Computed values

According to rev-vdW-DF2, Ga2 I2 O1 Te1 in Pmm2, no. 25 has a formation energy of -0.65 eV per atom.
At the PET-OMAD-S (machine-learned potential) level, ordered Ga0.8Al0.2P0.4As0.6 in R3m, no. 160 (+1% equibiaxial strain in (0001), other strain components zero) shows an energy relative to the unstrained cell of 2.324 meV/atom and a mean in-plane stress, positive in tension of 1.677 GPa.